First-principles data

Sr2ZrSnO6 (space group Fm-3m) | DFT-HSE06 | calculated lowest direct band-gap energy E_dir: 5.882 eV
Ca2MnO3 (space group Immm), +3.6% [010] uniaxial strain | PET-OMat-S (machine-learned potential) | E(ε) − E(0): 7.423 meV/atom | uniaxial stress σ (positive in tension): 4.776 GPa